Formula  Method  Remark  Result  measured
CsCl-type TmTl(111) on rhombohedral InSe(0001)  r²SCAN+rVV10 with HSE06 band edges  this method failed a lab check: a barrier's change between two metals on one substrate; 4f levels left out  barrier height ΦBn 0.59 eV; barrier height ΦBp 0.53 eV  -
Au(001) on HfO2(101) (tetragonal zirconia structure)  r²SCAN+rVV10 with HSE06 band edges  -  barrier height ΦBn 2.69 eV  Au on HfO2: Schottky barrier for electrons 3.7 eV (film, internal photoemission)
CaSn3/SiGe(001) Schottky junction  r²SCAN with HSE06 band edges  this method failed its lab check  barrier height ΦBn 0.58 eV; barrier height ΦBp 0.46 eV  -
Nb3Ir/α-Ga2O3(11-20) Schottky junction  r²SCAN with HSE06 band edges  this method failed its lab check  barrier height ΦBn 0.62 eV; barrier height ΦBp 4.01 eV  -
GaN with an a-Ta0.7Dy0.3O2.2 overlayer  r²SCAN with hybrid band edges  a learned potential made the glass; this method failed a lab check: barrier for electrons; 4f levels left out  electron injection barrier 1.549 eV  -
TiNi2Ga/N-terminated diamond(110) Schottky junction  r²SCAN with HSE06 band edges  this method failed its lab check  barrier height ΦBn 2.49 eV; barrier height ΦBp 2.81 eV  -
ErPt2 on c-BN(001)  r²SCAN with HSE06 band edges  this method failed its lab check; 4f levels left out  barrier height ΦBn 4.11 eV; barrier height ΦBp 1.68 eV  -
orthorhombic SrSn(010) on InSe(0001) [P-6m2]  r²SCAN+rVV10 with HSE06 band edges  this method failed a lab check: a barrier's change between two metals on one substrate  barrier height ΦBn -0.27 eV; barrier height ΦBp 1.37 eV  -